## Sc3HfRh2 in Pmc21
r2SCAN meta-GGA results
interband imaginary permittivity ε″ at 3 eV: 14
interband imaginary permittivity ε″ at 5 eV: 9.4

## NbAlO4 in C2/m, no. 12
r2SCAN meta-GGA results
formation energy from the elements: -3.08 eV per atom

## MgHf4InN2 in P-6m2
r2SCAN meta-GGA results
average QTAIM charge of Mg: 1.34 e
average QTAIM charge of Hf: 0.91 e
average QTAIM charge of In: -0.91 e
average QTAIM charge of N: -2.03 e

## IrSc7Br12 in R-3, no. 148
r²SCAN+rVV10 results
electron occupation of the 3d subshell per scandium atom: 1.7
occupied Sc 3d band center relative to the valence band maximum: -2.96 eV
electron occupation of the 5d subshell per iridium atom: 7.8
occupied Ir 5d band center relative to the valence band maximum: -3.14 eV
electron occupation of the 4p subshell per bromine atom: 5.4
occupied Br 4p band center relative to the valence band maximum: -5.11 eV

## CrN in P63/mmc
r2SCAN meta-GGA results
λ at the reflectance dip: 650 nm
reflectance at the dip: 42 %

## SnPdRuMg in F-43m, no. 216
r2SCAN meta-GGA results
ωp: 4.74 eV
RMS Fermi velocity: 5.89 ×10⁵ m/s
ρ0λ product: 14.6 ×10⁻¹⁶ Ω m²

## Cs2ZrB2O6 in R-3m, no. 166
r²SCAN+rVV10 shifted to the HSE06 gap results
refractive index for 589 nm light polarised normal to the c axis: 1.82
refractive index n in the crystallographic c direction at λ = 589 nm: 1.73

## ZrCoNiGa in F-43m
r²SCAN with spin–orbit coupling results
spin part of the magnetisation: 0.41 T